DFT results

According to DFT-LDA, anatase TiO2 with 1 V for Ti and 1 N for O in 16 formula units (lowest arrangement found, stress-free, space group Pm, the ideal anatase cell's axes a ≤ b) (remark: the same calculation in r2SCAN+rVV10 missed its lab check) has a soft phonon frequency for polarization along a of 246 1/cm, a soft TO mode frequency for E ∥ b of 241 1/cm, a polar soft-mode frequency ω_SM along c of 344 1/cm, a relative weight of the soft mode in the phonon part of the permittivity (E ∥ a) of 0.69, a fraction of the b-axis ionic permittivity due to the soft mode of 0.11 and a Δε_soft/ε_ion along c of 0.43. According to r²SCAN + Kubo-Greenwood on PBEsol geometries, the amorphous phase of Ru48Al12C40 (melt-quenched, frozen ions) (remark: this method missed its lab check on glasses; some light atoms bonded to each other; a learned potential made the glass) has a ρ_0 of 258 μΩ cm. According to DD-PBE0 on HSE06 geometries, a N_O-N_O pair in rutile SnO2 (space group P42/mnm, No. 136) (charge +2, spin 1, about C1 symmetry, nucleus: Sn with 6 O at 2.04 to 2.07 Å, 4.58 Å from the atom with the most spin) has a Voronoi atomic spin population ρ of 0.000 electrons. According to PBEsol ΔSCF on r²SCAN+rVV10 geometries, an N atom (in C6H18N3Ti; bonded to 2 C and Ti, and to In of the surface) of the adsorbed product of the step Ti(NMe2)4 → Ti(NMe2)3* + NMe2* on pristine InP(110) (surface concentration Γ = 0.68 nm⁻²) (remark: its lab check passed, but had no case like this; the product may have lower forms) has an E_B(N 1s) (adsorbate-free surface E_vac = 0, calibrated to one experimental line) of 403.56 eV. According to rev-vdW-DF2//r²SCAN+rVV10, the reaction SiH3* → SiH2* + H* (decomposition of an adsorbed fragment; the group's H moves to a surface Si atom that is two bonds from its site) at the two atoms of one dimer (Si-SiH3 and Si-H) on otherwise clean Si(001)-2×1 with its in-plane lattice constant strained by +3.0% (surface supercell of 2.51 nm²) (remark: r2SCAN+rVV10 missed its lab check on barriers; a bare dimer is flat rather than buckled in some state; a spin crossing wasn't calculated; on this stretched face a flat dimer may be lower) has a forward barrier, highest climb from a minimum to a saddle point of 1.08 eV. According to LAK on r²SCAN geometries, an O atom (bonded to 2 In, 1 Ga and 1 Zn; 3.40 Å from the defect) at interstitial H (charge +1; as a hydroxyl; nearest metals In at 2.6 Å, In at 2.6 Å, In at 2.6 Å, Zn at 2.7 Å and Zn at 3.0 Å) in a-InGaZnO4 (cooling rate 3 K/ps) (remark: such values missed their lab check; a learned potential made the glass) has a C_Q(¹⁷O) of -2.42 MHz. At the LC-ωPBE-D3(BJ)/SMD//B3LYP-D4 level, the aqueous cleavage of the Si-Si bond of Si(SiH3)(OH)2-SiH3 (a cluster model of silicon) by F⁻ (6 further explicit waters, etchant at 1 mol/L, associative path) (remark: this method missed its lab check) shows a ΔG‡ at 25 °C (maximum rise in G from the reactants or any prior minimum) of 55.7 kJ/mol and a log10(k_Eyring/s⁻¹) per bond at 25 °C with 1 mol/L etchant of 3.0. At the HSE06 hybrid DFT level, a C atom (bonded to 4 Si at 1.86 to 2.00 Å; 2.8 Å from the defect's centre; 1.3 Å into the 4H-SiC from the interface at the Si face (0001) of 4H-SiC) at interstitial H (charge -1; 1.5 Å into the amorphous SiO2 from the interface at the Si face (0001) of 4H-SiC) in a stack of nitrided SiO2 on the polar faces of 4H-SiC (remark: one small model of the interface; includes a wider rearrangement of the stack; atoms move off their sites) shows a ground-state IAO charge of C of -1.03 e. According to LAK on r²SCAN geometries, an O atom (bonded to 2 In, 1 Ga and 1 Zn; 2.57 Å from the defect) at an O vacancy with one H 2.8 Å away (charge -1; as H on metal; the missing O was bonded to 2 In, 1 Ga and 1 Zn; the metals nearest to the vacant site are In at 1.5 Å, In at 2.1 Å, Zn at 2.2 Å, Ga at 2.2 Å and Ga at 3.4 Å) in a-InGaZnO (In:Ga:Zn = 3:1:2) (remark: such values missed their lab check; a learned potential made the glass; metals trap two of the electrons, and in HSE06 such forms are almost never as stable as charge +1) has a C_Q(¹⁷O) of -2.47 MHz. At the optB86b-vdW on r²SCAN geometries level, interstitial W (W_i) diffusion in NbB2 (space group P6/mmm, No. 191) (remark: not checked against measurements; a lower path may be missing) shows a migration barrier within the (001) plane of 2.11 eV, a barrier to long-range 3D migration of 2.66 eV, a highest saddle-point energy along the W diffusion path relative to bulk W of 12.33 eV and an activation energy for migration as a true interstitial, with no stop on a host atom's site of 1.29 eV. According to LAK on r²SCAN geometries, a Ga atom (bonded to 4 O at 1.81 to 1.89 Å) in a-InGaZnO (In:Ga:Zn = 2:3:1) (no defects, quench #6) (remark: such values missed their lab check; a learned potential made the glass) has a ⁷¹Ga C_Q of -22.3 MHz. According to LC-ωPBE-D3(BJ)/SMD//B3LYP-D4, the wet chemical oxidation of the Si-Ge bond in SiGe (cluster model SiH2(GeH3)-GeH3) by aqueous Cl2 (3 additional explicit water molecules, 1 M etchant, single-step oxidation) (remark: this method missed its lab check; ωB97M-V's barriers for Ge and SiGe are far above those from measured etch rates) has a ΔG‡ at 25 °C (maximum rise in G from the reactants or any prior minimum) of 120.6 kJ/mol and a log10(k_Eyring/s⁻¹) per bond at 25 °C with 1 mol/L etchant of -8.3.